Simulation summary

[DFT (r2SCAN)] naquite (FeSi), (110) surface: surface energy per unit area = 2.10 J m⁻²
[DFT (r2SCAN)] Cu2MgGeTe4 [I-42m], (101) surface: surface energy per unit area = 0.42 J m⁻²